At the the bands' velocities (r2SCAN, with PBEsol's spin-orbit correction) level, LaHfPd6 [Fm-3m] (spin-orbit: if heavy) shows a plasma energy in r2SCAN of 3.86 eV.
At the DFT-r2SCAN level, YZr₃N₄ [Cmmm] shows a density of 6.91 g/cm³, an energy above competing phases of 22 meV/atom, a cohesive energy of 6.98 eV/atom and a states at Fermi level of 0.29 per eV per atom.
At the Boltzmann equation in r2SCAN+rVV10 level, Al2SiTe [Pna21] (temperature: 300) shows a mean lattice thermal conductivity in r2SCAN with dispersion forces at 300 K of 12.1 W/(m K), a lattice thermal conductivity in its worst direction at 300 K by the Boltzmann equation in r2SCAN of 11.16 W/(m K), a ratio of the best direction's lattice thermal conductivity to the worst's at 300 K by the Boltzmann equation in r2SCAN of 1.15, a mean width of the phonons, as a share of their frequency, at 300 K by the Boltzmann equation in r2SCAN of 0.75 % and a share of the lattice thermal conductivity that is tunnelling between modes at 300 K by the Boltzmann equation in r2SCAN of 0.74 %.
According to DFT-r2SCAN, NaAg₃Al₂ [P6/mmm] has a net magnetic moment of 0.0 μB/atom.
In the lab, As (amorphous) shows a band gap of 1.18 eV (300 K). According to DFT (LDA), gray arsenic [R-3m] has a calculated band gap of 0.0 eV.
According to DFT-r2SCAN, the (101) face of Ca₂CdZnS₄ [I-42m] (remark: perhaps lowered by a distortion) has a surface energy of 0.5 J/m2.
According to DFT-r2SCAN, Nb₃WSe₂S₆ [Imm2] has a least plasma energy over polarisations of 0.58 eV, a ratio of the second-greatest to the greatest of the three principal plasma energies of 0.86, a share of sunlight that a flat surface absorbs of 67 %, a transmittance of daylight through a film 10 nm thick of 55 %, a plasmonic quality −ε1/ε2 at 633 nm of 0.00 and a reflectance at 633 nm of 29 %.
According to Meep, on r2SCAN, La₂InN [Cmcm] (gap: HSE06) has a mask's difference in best focus between two pitches of 9.8 nm and a contrast of the mask's dense lines of 95.0 %.
At the DFT-r2SCAN level, the (10-2) face of La₆Rh₃Pd [P2₁/m] shows a surface energy of 0.6 J/m2.
At the DFT-r2SCAN level, CaHo₂ZrN₄ [I4/mmm] (remark: 4f levels left out) shows a calculated least direct gap of 0.40 eV.
At the isotropic Eliashberg theory in r2SCAN level, NbCuSi [P4/nmm] shows a superconducting temperature by isotropic Eliashberg theory in r2SCAN, with any correction for spin-orbit coupling of 0.0 K.
At the r2SCAN0 level, CaRh₂O₄ [Pnma] shows a static dielectric constant of 10.